P63mc GaN(0001)A on P63/mmc BN(0001) by r2SCAN+rVV10 with HSE06 band edges => E_v(GaN) - E_v(BN) -1.23 eV, E_c(GaN) - E_c(BN) -3.55 eV
cubic SiGe(110) deposited on cubic zinc aluminate (110) by r2SCAN+rVV10 => ideal work of separation (W_sep) 1.59 J m-2, closest atomic contact across the interface 1.74 angstrom, interface dipole (ID) 0.66 eV
trigonal CaCd₂Sb₂(0001) grown on cubic cesium tellurium bromide (111) by r2SCAN+rVV10 with HSE06 band edges => E_v(CaCd₂Sb₂) - E_v(Cs₂TeBr₆) 2.44 eV, E_c(CaCd₂Sb₂) - E_c(Cs₂TeBr₆) 0.58 eV
trigonal GST(0001) contacted by titanium disilicide (010) [Fddd] by r2SCAN+rVV10 with HSE06 band edges (remark: this method failed a lab check: a barrier's change between two metals on one substrate) => n-type SBH 0.27 eV, p-type SBH 0.07 eV
interface between bismuth(0001) and corundum-structured alumina(112̄0) by r2SCAN+rVV10 (remark: this method failed a lab check: a work of adhesion's change between two substrates) => separation work 0.34 J m-2, adhesion energy W_ad (capped at twice the metal's surface energy) 0.34 J m-2, wetting angle 84 °
tetragonal barium titanate (100) deposited on monoclinic Ba₂ZnO₃(001) by r2SCAN+rVV10 => ideal work of separation (W_sep) 1.74 J m-2, closest atomic contact across the interface 1.84 angstrom, interface dipole (ID) 1.51 eV
I41/amd YVO4(110) on P-3m1 La2O3(0001) by r2SCAN+rVV10 => ideal work of separation (W_sep) 0.85 J m-2, closest atomic contact across the interface 2.19 angstrom, interface dipole (ID) 1.20 eV
tetragonal CdZnTe₂(001) [zincblende (100)] contacted by tetragonal TaMoN(001) by r2SCAN+rVV10 with HSE06 band edges (remark: this method failed a lab check: a barrier's change between two metals on one substrate) => n-type SBH -0.06 eV, p-type SBH 1.59 eV
trigonal lanthanum oxide (0001) grown on hexagonal boron nitride (0001) by r2SCAN+rVV10 with HSE06 band edges => E_v(La₂O₃) - E_v(BN) 0.31 eV, E_c(La₂O₃) - E_c(BN) 0.07 eV
germanium(111) covered by vanadium dihydride by r2SCAN => interfacial energy 1.06 J m-2
cubic lanthanum nitride (100) grown on tetragonal SrTiN₂(001) by r2SCAN+rVV10 with HSE06 band edges => E_v(LaN) - E_v(SrTiN₂) 0.53 eV, E_c(LaN) - E_c(SrTiN₂) -0.74 eV
interface between rhenium(0001) and WC-ended ditungsten carbide (110) by r2SCAN+rVV10 => separation work 5.23 J m-2, adhesion energy W_ad (capped at twice the metal's surface energy) 5.23 J m-2, wetting angle 51 °, interfacial spacing d 1.41 angstrom